PbHgF6 [R-3]
functional: MACE-MPA-0 (machine-learned potential)
remark: doubtful: it relaxed to a cell whose proportions differ from the given one's by over 8%
mean atomic volume: 17.4 Å³ per atom